| compound | symmetry | system | theory | result |
|---|---|---|---|---|
| BaV2O6 | C222 | Nb substituting for V (site 1 of 2), 1 in 6 | HSE06 | theoretical widest DOS gap near the Fermi level E_F 4.499 eV; theoretical gap between the highest occupied and lowest unoccupied levels 4.499 eV |
| CaBi₂F₈ (100) | I4/mmm, No. 139 | thickness t = 8.4 Å | WC | ionization energy 8.21 eV |
| ZrTa₂WC₄ (112̄0) | R3m, No. 160 | thickness t = 4.7 Å | r2SCAN | surface energy σ 3.31 J/m2 |
| Mo₂VO₆ | P4₂/mnm, No. 136 | neutral vacant O site (site 1 of 2), 36-site supercell | PBEsol | mean density of states in a window of roughly ±0.4 eV centred on E_F 0.534 states/eV per atom; spin polarization around the Fermi energy 20.68 %; net spin magnetisation per cell 3.98 μB; highest spin magnetic moment among all atomic sites 0.811 μB |